First-principles data

We ran rev-vdW-DF2 with spin-orbit coupling on a bilayer of WSSe (Se-W-S from the bottom) on WSSe (S-W-Se from the bottom) in AbA BaB stacking (bottom-up stacking notation, uppercase anions) (remark: not checked against measurements) and found that its valence band maximum at the K point with respect to the top-surface vacuum level is -5.798 eV, its VBM weight on layer 1 from the bottom is 50 %, its VBM weight on layer 2 from the bottom is 50 %, its E_CBM(0.55 Γ→K) − E_vac (top side) is -4.531 eV, its layer-projected weight of the conduction band minimum (CBM) on layer 1 from the bottom is 50 % and its layer-projected weight of the conduction band minimum (CBM) on layer 2 from the bottom is 50 %. We ran unimolecular rate theory on ωB97M(2)//PBE0-D3(BJ) on gaseous TaH3Cp2 (10 Pa in 100 Pa of N2) (remark: the same calculation in ωB97M-V missed its lab check on main-group rates; the fastest channel needs a change of spin, so may be far slower) and found that its log10 of the upper limit to the total single-step unimolecular decomposition rate in s⁻¹ at 100 °C is -1.7, its log10 of the upper limit to the total single-step unimolecular decomposition rate in s⁻¹ at 200 °C is 2.4, its log10 of the upper limit to the total single-step unimolecular decomposition rate in s⁻¹ at 300 °C is 5.0, its log10 of the upper limit to the total single-step unimolecular decomposition rate in s⁻¹ at 400 °C is 6.2 and its temperature at which the upper bound on the total single-step unimolecular decomposition rate constant reaches 0.01 s⁻¹ is 95 °C. We ran rev-vdW-DF2 on the N in-diffusion saddle point at the (100)-oriented Cu surface (N coverage 1.7 × 10¹⁴ cm⁻², lowest-energy adsorption site ↔ lowest-energy subsurface site no deeper than 2.15 Å) and found that its vibrational wavenumber of N in the frozen host (lower of two modes normal to the path) is 458 cm⁻¹ and its frequency ν of the stiffer of the two N vibrations perpendicular to the diffusion path, host held fixed is 499 cm⁻¹. When the reaction 2 N(surface) + 3/2 O2(g) → 3 O(surface) + N2(g) on rearranged form of bare β-Si3N4(0001), after replacing 2 N by 3 O at 0.7 places per nm² (cell area 1.50 nm²) is calculated with r2SCAN+rVV10 (remark: not checked against measurements; its edge-sharing tetrahedra may be unusually reactive), the avg. reaction energy, zero to current coverage is -10.25 eV.